First-principles data

According to HSE06, RbKH2I4 (I422) (I422 order with 33% unlike pairs) has an energy measured from that of the I422 ordering with an unlike-pair fraction of 100% of -0.842 meV per atom. According to PBEsol, tetragonal CsKTl2Se4 (No. 97) (I422 order with 33% unlike pairs) has an energy measured from that of the I422 ordering with an unlike-pair fraction of 100% of -4.960 meV per atom.